Computed values

- Mn3Fe2Co, (010)-cut slab, thickness t ≈ 8 Å (ordered-cell indices), Cr substitution at the outermost Mn sites: DFT-PBEsol (remark: doubtful: the cells may be in different spin or electronic states, so their differences needn't come from the stated change) spin polarisation in the vicinity of the Fermi level -4.17 %, maximum atom-resolved spin moment 2.371 μ_B
- Lu2Cu2In (100) (P4/mbm), film thickness 3.6 Å: DFT-HSE06 electronic DOS in a window of about ±0.2 eV centered on the Fermi energy 0.637 states/eV per atom
- CrZrCN (R3m), neutral Zr vacancy, 28-atom cell: DFT-HSE06 (remark: not the ground state) electronic DOS in a window of about ±0.4 eV centered on the Fermi energy 0.148 states/eV per atom, spin polarisation in the vicinity of the Fermi level 86.93 %, total spin magnetic moment of the cell 17 μ_B, maximum atom-resolved spin moment 2.678 μ_B
- K2LiAgSe2 (P-4m2): DFT-r2SCAN Voigt–Reuss–Hill shear modulus 15.00 GPa, Hill Young's modulus EH 38.52 GPa, energy relative to the composition-weighted average of KAgSe and KLiSe in their P4/nmm forms -2.555 meV per atom, νH 0.284, longitudinal acoustic velocity (polycrystalline average) 3.605 km s⁻¹, polycrystalline shear wave velocity 1.978 km s⁻¹
- InSnO3 (P-31m): DFT-r2SCAN median of the optical transition energies 6.609 eV
- PdCrO4 (I41md): DFT-PBEsol electronic DOS in a window of about ±0.4 eV centered on the Fermi energy 0.445 states/eV per atom, spin polarisation in the vicinity of the Fermi level 42.93 %, maximum atom-resolved spin moment 1.593 μ_B
- Mg2CrCo3S8 (R-3m), Zn substituting for Co, 1 in 6: HISS (remark: not the ground state) calculated gap between the highest occupied and lowest unoccupied levels 0.000 eV, total spin magnetic moment of the cell 5 μ_B, maximum atom-resolved spin moment 2.934 μ_B
- La4N2Se3 (C2/c), Sb substitutional on Se (Sb(Se)) (14-fold site), sublattice concentration 1/12: DFT-PBEsol total spin magnetic moment of the cell 1 μ_B, maximum atom-resolved spin moment 0.380 μ_B
- Y2ScIn3Se6 (C2/m): DFT-r2SCAN cell volume per atom 28 A^3/atom
- Ba2MgB2S6 (100) (C2/m), film thickness 5.0 Å: HISS+SOC E_vac − E_VBM 5.2 eV
- Pb4Se3Te (P21/m), (100) surface, 10.1 Å film: BLYP (remark: doubtful: the cells may differ in a second way, such as a distortion that only some of them made, so their differences needn't come from the stated change) E_vac − E_VBM 4.2 eV
- Mn7FePd6Ni2 (C2): DFT-PBEsol (remark: not the ground state) electronic DOS in a window of about ±0.4 eV centered on the Fermi energy 0.720 states/eV per atom, spin polarisation in the vicinity of the Fermi level -47.01 %, maximum atom-resolved spin moment 3.787 μ_B
- ordered Ga0.5Al0.5Sb (C222), neutral Ga antisite on the Al site (Ga(Al)) (site 1 of 2), 24-atom supercell, referenced to the pure elements: DFT-r2SCAN formation enthalpy 0.1 eV
- AgCu6 (Immm), (110) surface, 4.2 Å film: DFT-r2SCAN (remark: doubtful) electronic DOS in a window of about ±0.2 eV centered on the Fermi energy 0.340 states/eV per atom
- Ag4Cu3 (001) (I4/mmm), film thickness 12.6 Å: DFT-r2SCAN average nearest-neighbour interatomic distance 2.644 Å, film thickness (nucleus to nucleus) 10.53 Å, minimum distance between any two atoms 2.464 Å
- ilmenite-type ZnGeO3 (R-3), Fe substituting for Ge, 1 in 8: DFT-PBEsol calculated gap between the highest occupied and lowest unoccupied levels 0.080 eV
- TiZrTaSe6 (R3): rVV10 cell volume per atom 24 A^3/atom
- barium metatantalate (11-20) (P-31m), film thickness 10.7 Å: AM05 electron affinity 2.8 eV
- Au5BiS4 (P-1), (100) surface, 8.1 Å film: DFT-r2SCAN E_vac − E_VBM 5.4 eV
- V2Pd2C (R-3m): DFT-PBEsol K0 215 GPa
- Ge (P-3m1), Rh substituting for Ge, 1 in 36: PET-OMat-S (machine-learned potential) ΔE_sub 0.8 eV
- BaCaIr2N2 (P-4m2), neutral Ca-on-Ir antisite, 24-atom cell: DFT-r2SCAN average displacement of first-nearest-neighbor atoms away from the defect site 0.100 Å, maximum change in position of a host atom 0.350 Å
- Sn4As3S (Cmmm): DFT-PBEsol electronic DOS in a window of about ±0.4 eV centered on the Fermi energy 0.429 states/eV per atom
- HfNb2V3N6 (P3m1), neutral Hf antisite on the vanadium site (Hf(V)) (site 2 of 3), cell size N_atoms = 48: OFR2 (remark: doubtful: the average over energy may be far from the value at the Fermi level itself, and can even change the other way) electronic DOS in a window of about ±0.4 eV centered on the Fermi energy 0.364 states/eV per atom